Calculated properties

ωB97M-V/SMD//B3LYP-D4 with no outer waters gives the GeF4²⁻ ion in water solution (see-saw coordination, S = 0 state) a highest occupied molecular orbital (HOMO) energy of -7.994 eV, an E(LUMO) (may correspond to a diffuse state) of 1.519 eV, a solvation energy ΔE_solv in implicit solvent of -893.0 kJ/mol and a dipole moment μ about the centre of mass of 2.84 D.

r²SCAN-D4//ωB97X-D3(BJ) predicts that the gas-phase dissociative ionization e⁻ + GaH2(NHMe) → GaH2⁺ + NHMe + 2 e⁻ (remark: not checked against measurements) has a minimum energy thermochemically required for the reaction at 0 K of 10.64 eV.

a collision-limit estimate on PBE0-D3(BJ) gives the gas-phase reaction Zr(NMe2)4(NH2Me) → Zr(NMe2)4 + MeNH2 (remark: not checked against measurements) a log10 k∞ (s⁻¹), upper bound, 200 °C of 12.9.

r²SCAN+rVV10 predicts that initially bare α-Al2O3(0001), after adsorbing 7.3 HCl per nm² (1.37 nm² cell) (remark: a rebuilt layer, which a real surface needn't reach) has a mean Bader charge before the modification, lifted surface Al bonded to 4 Cl of the added atoms of 2.55 e and an average Bader charge after modification on lifted surface Al bonded to 4 added Cl of 2.47 e.

HISS gives a Si dangling bond (backed by three Si, a centre of the Pb family) with added F near the interface of interface between SiO2 and Si(001) in model 3 (d_int = 0.9 Å (in Si, from interface #1)) (remark: one site in one model; the site was built around H, so may be tight; a lower structure may be missing; not checked against measurements) an E_bind of F (isolated-atom reference, positive = stable against loss of the atom), same charge 0 with and without the atom of 5.72 eV, a F binding energy with respect to the isolated atom, Fermi energy at the valence-band edge of Si (positive if binding is favourable) of 5.64 eV, a BE relative to gas-phase atomic F (EF = (EC + EV)/2 of Si, positive = favorable binding) of 5.72 eV and a binding energy referenced to a single F atom in vacuum (n-type limit with EF at the Si CBM, positive for exothermic binding) of 5.51 eV.

RPBE//rev-vdW-DF2 gives the reaction Ru(acac)3(g) + 3 CH3OH(g) → Ru(s) + 15/2 CH3CHO(g) + 3/2 CH2CO(g) (acac: acetylacetonate) (remark: this method missed its lab check, putting depositions too far uphill) a ΔE_rxn (electronic) of 2.37 eV, a reaction free energy at 200 °C with each gas at 1 bar of -2.67 eV, a reaction free energy at 300 °C with each gas at 1 bar of -3.58 eV and a reaction free energy at 400 °C with each gas at 1 bar of -4.47 eV.

rev-vdW-DF2 predicts that F atom transfer from adsorbed Al(CH3)ClF to the Al-terminated RuAl(100) surface, leaving Al(CH3)Cl* (remark: this method puts whole depositions too far uphill) has a ΔE_rxn (species adsorbed separately) of 0.76 eV.

LDA gives P42/nmc tetragonal ZrO2 containing 6.25% germanium on the metal sites (Zr30Ge2O64 SQS supercell, one configuration, matched to the polar phase's (111) plane at +2% biaxial strain, own lowest-energy orientation) (remark: the same calculation in r2SCAN+rVV10 missed its lab check; the polar phase is strongly distorted; the tetragonal cell is distorted, and is tetragonal only on average) a film energy relative to the polar orthorhombic phase (Pca2_1) film of -23.9 meV per formula unit.